Compound & Space group & Case & Method & Remark & Result \\
\hline
ReWS$_{4}$ & P-6m2 & - & DFT (r2SCAN) & doubtful: it includes the strain energy of another functional's geometry & formation energy from the elements -0.61 eV per atom \\
cubic perovskite cesium cadmium fluoride & - & +2.4% uniaxial strain parallel to [001] & DFT (PBEsol) & - & calculated direct band gap 4.177 eV \\
Al$_{13}$Fe$_{4}$Si$_{4}$ & F-43m & - & DFT (PBE) & - & volume per atom 14.8 Å3/atom \\
CoTi$_{2}$Si & F-43m & +1% isotropic strain within the (001) plane & DFT (PBE) & - & total magnetic moment per atom 0.75 Bohr magnetons per atom \\
WTaN$_{2}$ & P3m1 & +2% uniaxial strain parallel to [0001] & SCAN & - & density of electronic states g(E) within roughly 0.2 eV on either side of the Fermi level 0.763 states/eV per atom; Fermi velocity averaged over the Fermi surface 2.622 10⁵ m/s; strain energy E$_{s}$ 4.998 meV/atom; tension-positive uniaxial stress 6.381 GPa \\
SnSSe & P-3m1 & - & r2SCAN+SOC & - & density of states at the Fermi level 0.376 states/eV per atom \\
GeSn5N8 & F-43m & +3% uniaxial strain along [001] & DFT (r2SCAN) & - & strain energy E$_{s}$ 7.444 meV/atom; tension-positive uniaxial stress 6.512 GPa \\
GST & Cm & +3% isotropic strain within the (001) plane & DFT (PBEsol) & - & volume per atom 31.2 Å3/atom \\